Relaxed structures from a DFT study of randomly placed F atoms on Cu sites in CuAl (C2/m); 6.0 per 100 lattice sites, or 12% of the Cu sites

They can include metastable forms, forms that only their symmetry keeps from distorting, and reference structures, such as a clean host or a free molecule. Many lattices were held, and may come from another functional. Learned potentials proposed many of the starting structures, and made any amorphous part.

A periodic cell (100 Al and 100 Cu atoms), relaxed in PBEsol with the lattice free:
200
Lattice="-1.8415 6.0785 11.233 3.9248 12.1648 -5.6159 -14.0935 2.0276 -5.6404" pbc="T T T"
Al -10.102 10.137 -8.674
Al -10.102 14.19 -8.676
Al -8.156 12.166 -8.215
Cu -10.253 8.111 -6.971
Cu -4.248 10.138 -6.962
Cu -10.253 12.165 -6.972
Cu -4.247 14.192 -6.963
Cu -10.253 16.219 -6.974
Cu -11.89 6.082 -6.929
Cu -11.89 10.137 -6.929
Cu -5.883 12.164 -6.921
Al -9.535 6.082 -5.668
Al -3.53 8.109 -5.658
Al -9.535 10.137 -5.668
Al -3.529 12.164 -5.659
Al -9.535 14.191 -5.669
Al -12.642 4.055 -5.608
Al -12.642 8.11 -5.608
Cu -8.086 8.11 -5.633
Al -6.636 10.137 -5.6
Cu -2.08 10.137 -5.624
Cu -8.086 12.164 -5.634
Al -0.63 12.165 -5.591
Al -6.636 14.192 -5.601
Cu -11.928 2.028 -4.301
Cu -10.291 4.056 -4.346
Cu -11.928 6.082 -4.302
Cu -4.286 6.083 -4.337
Cu -10.292 8.111 -4.347
Cu -5.922 8.109 -4.293
Cu -11.928 10.136 -4.302
Cu -4.286 10.138 -4.338
Cu 0.084 10.137 -4.284
Cu -10.291 12.165 -4.348
Cu -5.922 12.164 -4.294
Cu 1.72 12.166 -4.33
Cu -11.928 14.191 -4.304
Cu -4.285 14.192 -4.339
Cu -10.291 16.22 -4.349
Al -8.02 4.053 -3.051
Al -8.02 8.108 -3.052
Al -8.02 12.162 -3.053
Al -8.019 16.216 -3.054
Al -2.015 6.08 -3.042
Al -2.014 10.135 -3.043
Al -2.014 14.189 -3.044
Al -10.049 2.028 -2.826
Al -4.044 4.055 -2.817
Al -10.049 6.082 -2.827
Al 1.963 6.083 -2.808
Al -4.043 8.109 -2.817
Al -10.049 10.136 -2.828
Al 1.963 10.137 -2.809
Al -4.043 12.163 -2.819
Al -10.048 14.191 -2.829
Al -6.075 2.027 -2.591
Al -12.08 4.054 -2.601
Al -6.075 6.082 -2.592
Al -12.08 8.109 -2.602
Al -0.068 8.11 -2.583
Al -6.074 10.136 -2.593
Al -12.08 12.164 -2.602
Al -0.068 12.164 -2.584
Al -6.074 14.191 -2.594
Al -12.079 16.218 -2.604
Cu -8.171 14.191 -1.351
Cu -8.171 18.245 -1.352
Cu -3.802 2.027 -1.296
Cu -9.808 4.054 -1.306
Cu -2.166 4.055 -1.339
Cu -8.172 6.082 -1.348
Cu -3.802 6.081 -1.297
Cu -9.808 8.108 -1.307
Cu -2.166 8.109 -1.339
Cu -8.172 10.136 -1.349
Cu -3.802 10.135 -1.298
Cu -9.807 12.163 -1.308
Cu -2.165 12.163 -1.341
Cu 2.205 12.163 -1.29
Cu -3.801 14.19 -1.299
Cu -9.807 16.217 -1.309
Cu -2.165 16.218 -1.342
Al -13.459 6.08 -0.055
Al -13.459 10.135 -0.056
Cu 0.001 0 0
Cu -6.005 2.026 -0.009
Al -1.448 2.026 -0.035
Cu -12.01 4.054 -0.019
Al -7.454 4.053 -0.045
Al -4.555 4.054 0.024
Cu 0.001 4.054 -0.001
Al -10.56 6.081 0.014
Cu -6.005 6.081 -0.01
Al -1.448 6.081 -0.037
Cu -12.01 8.108 -0.02
Al -7.453 8.108 -0.046
Al -4.554 8.109 0.023
Cu 0.001 8.109 -0.002
Al -10.56 10.136 0.013
Cu -6.004 10.135 -0.011
Al -1.448 10.135 -0.037
Al 1.451 10.136 0.031
Cu -12.01 12.162 -0.021
Al -7.453 12.162 -0.047
Al -4.554 12.163 0.022
Cu 0.002 12.163 -0.003
Al -10.56 14.19 0.012
Cu -6.004 14.19 -0.012
Al -1.447 14.189 -0.038
Al 1.452 14.191 0.03
Cu -12.01 16.217 -0.022
Al -7.453 16.217 -0.048
Al -4.554 16.217 0.021
Al -10.559 18.245 0.011
Cu -3.841 2.026 1.33
Cu -9.846 4.053 1.32
Cu -2.204 4.055 1.285
Cu -8.21 6.082 1.275
Cu -3.84 6.081 1.329
Cu -14.216 8.109 1.265
Cu -9.846 8.108 1.32
Cu -2.204 8.109 1.284
Cu -8.209 10.137 1.275
Cu -3.84 10.135 1.329
Cu -9.846 12.162 1.318
Cu -2.203 12.164 1.284
Cu -8.209 14.191 1.273
Cu -3.84 14.189 1.328
Cu -9.845 16.217 1.318
Cu -2.203 16.218 1.282
Cu -8.209 18.245 1.272
Al 0.068 4.052 2.579
Al -5.938 6.079 2.57
Al -11.944 8.105 2.56
Al 0.068 8.107 2.579
Al -5.938 10.133 2.57
Al -11.943 12.161 2.56
Al 0.068 12.161 2.578
Al -5.938 14.187 2.568
Al 0.068 16.215 2.577
Al -5.938 18.241 2.567
Al -1.962 2.026 2.805
Al -7.967 4.053 2.796
Al -13.973 6.08 2.786
Al -1.961 6.081 2.804
Al -7.967 8.107 2.795
Al -13.972 10.134 2.785
Al -1.961 10.135 2.804
Al -7.967 12.162 2.794
Al -1.961 14.189 2.803
Al -7.966 16.217 2.793
Al -3.993 4.053 3.03
Al -9.998 6.08 3.02
Al -3.992 8.107 3.029
Al -9.998 10.134 3.019
Al -3.992 12.162 3.029
Al -9.998 14.19 3.019
Al -3.992 16.216 3.027
Cu -1.72 4.053 4.324
Cu -7.726 6.079 4.315
Cu -0.084 6.081 4.282
Cu -13.731 8.106 4.305
Cu -6.09 8.107 4.273
Cu -1.72 8.107 4.324
Cu -12.095 10.135 4.263
Cu -7.726 10.134 4.314
Cu -0.083 10.135 4.281
Cu -6.089 12.162 4.272
Cu -1.719 12.161 4.323
Cu -7.725 14.188 4.314
Cu -0.083 14.19 4.281
Cu -1.719 16.215 4.322
Cu -0.083 18.244 4.279
Cu -3.923 4.053 5.612
Cu -9.928 6.079 5.602
Al -5.371 6.079 5.577
Al -2.473 6.08 5.644
Al -11.377 8.106 5.566
Al -8.478 8.107 5.635
Cu -3.923 8.107 5.611
Cu -9.928 10.134 5.601
Al -5.372 10.133 5.576
Al -2.472 10.135 5.644
Al -8.478 12.162 5.634
Cu -3.922 12.161 5.61
Al 0.635 12.161 5.584
Al -2.472 14.189 5.643
Al 0.635 16.216 5.583
Cu -7.764 6.079 6.942
Cu -6.128 8.108 6.897
Cu -7.764 10.133 6.941
Cu -0.121 10.136 6.906
Cu -1.758 12.161 6.95
Cu -0.121 14.19 6.905
Cu -1.758 4.052 6.951
Cu -1.758 8.107 6.951
Al -3.857 8.104 8.192
Al -5.886 6.079 8.417
Al -1.91 6.08 8.651
Al -1.91 10.134 8.651
